{"formula": "HfPtS4", "sg": "C2/m", "xc": "r²SCAN+D3(BJ)", "unit cell dimension a [Å]": 6.199, "cell length b [Å]": 3.581, "cell length c [Å]": 11.11, "D_calc [g/cm^3]": 6.756, "average nearest-neighbour interatomic distance [Å]": 2.462, "mean interatomic distance between hafnium and its 6 nearest neighbouring atoms [Å]": 2.529}
{"formula": "YSCl", "sg": "Pmmn", "xc": "HSE06+D3", "unit cell dimension a [Å]": 3.994, "cell length b [Å]": 5.332, "cell length c [Å]": 7.670, "D_calc [g/cm^3]": 3.180, "average nearest-neighbour interatomic distance [Å]": 2.671, "mean interatomic distance between sulfur and its 4 nearest neighbouring atoms [Å]": 2.721}